HSEsol predicts that Mg₂SiGeAs₄ [I4̄] (remark: doubtful: it includes the strain energy of another functional's geometry) has an energy of mixing ΔE_mix (reference states: MgSiAs₂ and MgGeAs₂, both in space group I4̄2d) of -0.419 meV atom⁻¹.